DFT results

crystal, symmetry, case, functional, remark, result
W₃TaGeSi₇, P4mm, -, PET-MAD-S 1.6 (machine-learned potential), -, compression modulus 189 GPa
Ba₂TiSnO₆, Fm3̄m, -, HSE06, -, average volume per atom 13.3 Å³ per atom
HfMoNb₂Ge₂, I4mm, -, WC+SOC, -, density of states N(E) averaged over approximately EF ± 0.2 eV 0.664 states/eV per atom
GdScO3, Pnma, -, PBEsol+SOC, -, theoretical energy band gap 3.16 eV
InGaTe₃, Cmc2₁, "under uniaxial strain of +4.5% in the [100] direction, other dimensions fixed", r²SCAN+D3(BJ), -, mean NN distance 2.696 Å; d_min(Te–first shell) 2.592 Å; maximum distance from Te to its first-shell neighbors 3.089 Å
SnZrBr₆, R3̄, -, PBEsol, -, Debye temperature from elastic constants 160.3 K
YbWO4, Cmmm, -, PBEsol, -, compression modulus 168 GPa
BaMg₅P₄, P3̄m1, -, SevenNet-0+D3(BJ) (machine-learned potential), without LO-TO splitting, top zone-centre optical mode 299 1/cm
Mo₂WAl, P4/mmm, -, PET-OMAD-S (machine-learned potential), without LO-TO splitting, top zone-centre optical mode 329 1/cm
LaNiN₂, P4/mmm, -, r²SCAN+rVV10, -, theoretical energy band gap 0.00 eV
4H-Ag, P63/mmc, +1.2% uniaxial strain along [11-20], PBEsol, -, lowest zone-centre optic mode frequency (negative when imaginary) 52.51 1/cm
TaIrCoAl, R3m, -, r²SCAN, -, formation energy from the elements -0.72 eV atom⁻¹
RbKNaF3, Imm2, -, r²SCAN+D3(BJ), doubtful: it includes the strain energy of another functional's geometry, "E_mix (ref. RbNa₂F₃ and RbK₂F₃, both Immm) 28.60 meV atom⁻¹"
Ga3AlN3As, Pm, on the lattice of In3AlN3As, HSE06, -, theoretical energy band gap 0.00 eV
TiCu3, Pm-3m, on the lattice of TiPd3, MS1, -, density of states N(E) averaged over approximately EF ± 0.2 eV 1.101 states/eV per atom; average vF 3.072 10⁵ m/s; spin polarization near the Fermi level 44.90 %; max. atomic spin moment ms 1.101 μB
Cs2BiF6, P-3m1, -, mBEEF, -, formation energy from the elements -2.64 eV atom⁻¹
Nb₂W₂CN₃, Pmm2, -, PBEsol, -, formation energy from the elements -0.65 eV atom⁻¹
Ba₄ClF₇, Pm, -, r²SCAN+D3(BJ), doubtful: it includes the strain energy of another functional's geometry, formation energy from the elements -3.98 eV atom⁻¹
Sc₃Pd₂Ni, P4/mmm, under uniaxial strain of -2% in the [110] direction, HSE06, -, theoretical energy band gap 0.00 eV
HfSc₃Ta₄Ga₄, I4mm, under uniaxial strain of -3% in the [100] direction, SevenNet-0 (machine-learned potential), without LO-TO splitting, top zone-centre optical mode 216 1/cm
Al₃NP₂, P3m1, under 5 GPa pressure, PBEsol, doubtful: the gap is so narrow that the bands may be crossed or inverted, theoretical energy band gap 0.05 eV
TiRuNiAl, F-43m, -, LDA, without LO-TO splitting, top zone-centre optical mode 333 1/cm
zinc-blende CoN, -, -, r²SCAN, -, average volume per atom 9.4 Å³ per atom
In₃PAsSb, C222₁, -, PET-OMAD-S (machine-learned potential), -, compression modulus 52 GPa
Ga₆N₂P₃As, P3m1, -, r²SCAN, -, lowest zone-centre optic mode frequency (negative when imaginary) 49.03 1/cm
GeO, P4/nmm, -, HSE06, -, theoretical energy band gap 2.69 eV
Fe₂Ga₃, P3̄m1, -, PBEsol+DMFT, -, maximum long-time d-shell magnetic moment in the paramagnetic phase 1.355 μB; largest equal-time local magnetic moment of any d shell 2.093 μB; mass enhancement factor 3.248
MoPt₂Au, P4/mmm, at the lattice parameters of MoPt₂Cu, r²SCAN, without LO-TO splitting, top zone-centre optical mode 275 1/cm
Sc3GaO6, R-3, -, PBEsol, -, formation energy from the elements -3.21 eV atom⁻¹
W₂IrNi, P4/mmm, -, TM, -, density of states N(E) averaged over approximately EF ± 0.2 eV 0.583 states/eV per atom; average vF 4.481 10⁵ m/s
C₂GeSi₇, R3m, -, r²SCAN, -, average volume per atom 16.2 Å³ per atom
CdZn₄S₄Se, R3m, -, PBEsol, -, me* 0.14 mₑ